Simulation summary

| Crystal | Space group | System | Method | Ionization potential [eV] |
|---|---|---|---|---|
| Li6O(PO4)Br | F-43m | (211) surface, ending in Li2O2 over O2P (out of O2PBr) and Li, from the bulk band edges | hybrid DFT (HSE06) | 7.2 |
| TlH2PO4 (thallium(I) dihydrogen phosphate) | No. 14 | (10-2) slab, top layer a half-occupied layer of Tl2H, then O, from the bulk band edges | DFT (r2SCAN) | 6.2 |